SrTi(BO3)2 (space group R-3c) by r2SCAN → crystal density 3.72 g/cc, ΔE vs. competing phases 9 meV atom⁻¹, cohesive energy 6.64 eV atom⁻¹
MgSiO2(OH)2 (space group Pm) by r2SCAN+rVV10 → crystal density 3.43 g/cc, cohesive energy 5.09 eV atom⁻¹; vs measured: MgSiO2(OH)2 (phase H, Pnnm): density = 3.466 g/cm³
tetragonal MnNi2Pd (space group No. 123) by r2SCAN → maximum magnetic moment on an individual atom 3.79 μ_B, μ_0M_s 1.28 T, abs((N_↑ − N_↓)/(N_↑ + N_↓)) at E_F 40 %, FM stabilisation energy against the most favourable competing order 111.1 meV per magnetic atom
triclinic CrMo2O5 (space group No. 2) by r2SCAN+U → formation energy per atom -2.05 eV atom⁻¹
LaRuSbO6 (space group P312) by r2SCAN → formation energy per atom -2.08 eV atom⁻¹
monoclinic Sr2InRuO6 (space group No. 14) by a test of r2SCAN's magnetic order (no splitting calculated) → mean AM spin splitting at the HSE06 level 0.000 eV
orthorhombic TiTe3 (space group No. 63) by rev-vdW-DF2 → crystal density 6.85 g/cc, ΔE vs. competing phases 73 meV atom⁻¹, DOS(E_F) 0.64 per eV per atom
monoclinic Y2TcO5 (space group No. 12) by r2SCAN → maximum magnetic moment on an individual atom 1.25 μ_B, μ_0M_s 0.00 T, FM stabilisation energy against the most favourable competing order -191 meV per magnetic atom